First-principles data

With PBEsol ΔSCF on r2SCAN+rVV10 geometries, we obtain for a surface Mo atom (bonded to 10 Mo, and to O of the adsorbate; level with the adsorbate-free surface's top heavy atom; one of 3 alike) beside intact adsorbed OH on adsorbate-free Mo (110) facet (coverage 0.89 per nm²) a Mo 3d5/2 BE (vs. EF, one-point calibration to experiment) of 227.82 eV and a Mo 3d5/2 relative binding energy (substrate line set to zero) of -0.07 eV. Calculations on a Mo atom (bonded to 4 N, and to O and Ru of the surface) of intact adsorbed Mo(NMe2)4 on Ru(0001) surface with a 1/4 ML p(2×2) oxygen adlayer in hcp hollow sites (coverage 0.99 per nm²) with RPBE ΔSCF on r2SCAN+rVV10 geometries (remark: its lab check passed, but had no case like this; partly dissociated, with a bond stretched by over 18%; its calibration, in a metal, may not carry over; less sure for a transition metal in a compound) yield a Mo 3d5/2 BE (vs. EF, one-point calibration to experiment) of 228.88 eV. With HSE06 ΔSCF on r2SCAN+rVV10 geometries, we obtain for a Mo atom (bonded to O and 4 Cl, and to O of the surface) of intact adsorbed MoOCl4 on amorphous HfO₂ with 6.7 OH groups/nm² (coverage 0.84 per nm²) (remark: its lab check passed, but had no case like this; one small patch, and a learned potential made the glass; its calibration, in a metal, may not carry over; at best metastable, as a reacted form is lower; a bond of the surface opens; less sure, as electrons probably drifted into a level that the hole pulls down; functionals disagree widely; less sure for a transition metal in a compound) a Mo 3d5/2 core-level binding energy (CLBE, from the surface's pre-adsorption vacuum level, aligned to one measured peak) of 238.25 eV. With r2SCAN ΔSCF, we obtain for a Mo atom (bonded to 3 O at 2.09 to 2.14 Å and 4 Mo at 2.72 to 3.20 Å; in the electrode's outer plane) in a stack of amorphous Al2O3 between Mo(110) electrodes with 6.2 more O per nm² (remark: atoms' shifts narrowly missed their lab check; one small model of the interface; the stack has a lower, rebuilt form) a Mo 3d5/2 BE (vs. EF, calibrated to one measured line) of 228.51 eV and an EB(Mo 3d) − mean EB(Mo 3d, electrode interior) of 0.44 eV. With PBEsol ΔSCF on r2SCAN+rVV10 geometries, we obtain for a Mo atom (in C12H31MoN4; bonded to 4 N, and to O of the surface) of reacted Mo(NtBu)2(NMe2)2 (turned into C12H31MoN4 (with H from the slab, on O)) on amorphous SiO₂ with 4.1 OH groups/nm² (coverage 0.34 per nm²) (remark: its lab check passed, but had no case like this; one small patch, and a learned potential made the glass; the surface is metastable, as it has a lower form; its calibration, in a metal, may not carry over; other products may be lower; less sure for a transition metal in a compound) a Mo 3d5/2 core-level binding energy (CLBE, from the surface's pre-adsorption vacuum level, aligned to one measured peak) of 235.41 eV. Calculations on a Mo atom (in C8H25MoN4; bonded to 4 N, and to O of the surface) of reacted Mo(NMe2)4 (turned into C8H25MoN4 (with H from the slab, on O)) on amorphous Al₂O₃ with 7.2 OH groups/nm² (coverage 0.90 per nm²) with r2SCAN ΔSCF on r2SCAN+rVV10 geometries (remark: its lab check passed, but had no case like this; one small patch, and a learned potential made the glass; the surface is metastable, as it has a lower form; its calibration, in a metal, may not carry over; other products may be lower; less sure for a transition metal in a compound) yield a Mo 3d5/2 core-level binding energy (CLBE, from the surface's pre-adsorption vacuum level, aligned to one measured peak) of 234.59 eV.